First-principles data

compound	symmetry	system	theory	remark	result
ordered MgSnP1.5As0.5	C2	Au on the Mg site (Au(Mg)), on 1 of 12 sublattice sites	TM	doubtful: it includes the strain energy of another functional's geometry	energy of substitution 2.21 eV
V3W5	Im-3m	Zr substituting for W (next to 8 W), 1 in 20	HSE12s	-	DOS near E_F (about ±0.4 eV) 0.642 states/eV per atom